Simulation summary

compound & case & theory & remark & ΔE_B(Zn 2p) with respect to the pristine-film Zn average [eV] \\
\hline
amorphous InGaZnO4 quenched at 3 K/ps & Zn atom (with a share of the trapped electrons; neighbours O at 1.95, 1.99 and 2.04 Å; nearest metal Zn at 2.47 Å; 1.82 Å from the defect) at an O vacancy (charge 0; the missing O was bonded to 1 Ga and 3 Zn; nearest metals Ga at 1.6 Å, Zn at 1.8 Å, Zn at 1.8 Å, Zn at 3.1 Å and Ga at 3.4 Å) & HSE06 ΔSCF on r2SCAN geometries & not checked against measurements; a learned potential made the glass & 0.09 \\